When La1 Sb2 Se2 Y3 [Pm] (-1.5% biaxial strain in the (100) plane) is calculated with r²SCAN, the cell parameter a is 7.507 Å, the b is 4.245 Å, the c-axis lattice parameter is 7.354 Å, the D_calc is 6.048 g/cc, the mean nearest-neighbour distance is 2.973 Å and the shortest Sb–X distance (X in the first shell) is 3.017 Å.
When 2H-YCuO₂ (-1.6% biaxial strain in the (10-10) plane) is calculated with HSE, the calculated electronic band gap is 3.86 eV. In the lab, unstrained YCuO2 (phase not stated) shows an optical gap of 3.5 eV.
When Ta₂GaC MAX phase [P6₃/mmc] (+2.4% biaxial strain in the (0001) plane) is calculated with r²SCAN, the (0001) out-of-plane strain is -2.325 %.
When C2 Pt1 Sc1 [P4/nmm] is calculated with r2SCAN+rVV10, the density of states within about 0.2 eV of the Fermi energy is 0.263 states/eV per atom.
When H1 Li1 Pd2 [Fd-3m] is calculated with MACE-MPA-0 (machine-learned potential), the bulk modulus is 62 GPa.
When Ge1 Ta1 Y1 [P4/nmm] is calculated with HSE, the frequency of the lowest Γ-point optical mode (negative values denote imaginary frequencies) is 114.2 cm-1.
We ran WC on ordered Sr₂OI₁.₅Br₀.₅ [Cm] and found that its mixing enthalpy with respect to Ibam Sr₂OI₂ and Ibam Sr₂OBr₂ is 7.528 meV/atom.
When 4H-silicon carbide [P6₃mc] (+4.5% shear strain between [0001] and [1-100]) is calculated with DFT-LDA, the frequency of the lowest Γ-point optical mode (negative values denote imaginary frequencies) is 189.5 cm-1.
When Hf2 Pt1 S10 Sn2 [P-3m1] is calculated with GGA-PBEsol, the CBM effective mass is 0.51 m_0.
When Au1 Ca2 [Cmce] (+0.5% uniaxial strain along [100]) is calculated with r²SCAN, the distance from calcium to the furthest atom in its first coordination sphere is 2.959 Å.
When Ca5VO6 [C2/m] (+1% uniaxial strain along [010]) is calculated with MVS (remark: not the ground state), the magnetic moment is 0.25 Bohr magnetons per atom.
When Na2 Si1 Sr1 Te4 [I222] (on the lattice of SrAg2SiTe4) is calculated with GGA-PBEsol, the calculated electronic band gap is 0.68 eV.